[MACE-MPA-0 (machine-learned potential)] normal spinel Mg2SnO4: shear modulus (VRH average) = 67.77 GPa, Hill-averaged Young's modulus = 176.4 GPa, c11 = 204.3 GPa, c12 = 119.6 GPa, c44 = 92.93 GPa
[DFT-PBEsol] Nb1 O4 Y1 [P2/c], (001)-oriented surface, 10.5 Å thick: IP = 7.2 eV
[DFT-PBE] Al2 Ga2 O8 Si1 [Cm], Zn_Al defect (6-fold site), 1 out of 4: maximum site-projected spin moment = 0.163 μB
[DFT-PBEsol] Co3 Fe1 Pd2 [P3m1], Cu_Fe defect (next to 6 Fe and 6 Pd), Cu doping level: 25%: density of states within about 0.4 eV of the Fermi energy = 1.062 states/eV per atom, spin polarisation near the Fermi level = -44.40 %, net magnetic moment of the simulation cell (spin only) = 29.59 μB, maximum site-projected spin moment = 2.835 μB